Computed values

RuNbCN [P-6m2] / PET-OMAD-S (machine-learned potential) / energy of formation -0.14 eV/atom
MgCdSn2O4 [Amm2] / PBE+D3(BJ) (remark: doubtful: it includes the strain energy of another functional's geometry) / energy of formation -1.44 eV/atom
monoclinic indium gallium arsenide (In2GaAs3) [Cm], Cm ordering / DFT-PBE / energy of formation -0.26 eV/atom
Hf4SeS7, sheet / HSE06@PBE / ionization energy 6.69 eV
TaWSSe3 [P3m1], +0.75% biaxial strain in the (0001) plane / r²SCAN+rVV10 / density of states within about 0.2 eV of the Fermi level 0.405 states/eV per atom / energy relative to the unstrained cell 1.734 meV/atom / mean in-plane stress, positive in tension 1.828 GPa
tungsten molybdenum sulfide (WMoS4), sheet / DFT-PBEsol / mean distance to the nearest neighbour 2.394 Å / height between the outermost atoms 3.126 Å / lattice constant a 3.143 Å / lattice constant b 5.446 Å / mean distance from the S site to its 3 nearest neighbours 2.395 Å
InB3N4 [P-43m] / rSCAN / energy of formation -0.31 eV/atom
Cd2STe [R3m], +3% uniaxial strain along [1-100] / PET-MAD-S 1.6+D3(BJ) (machine-learned potential) / volume 29.7 Å³/atom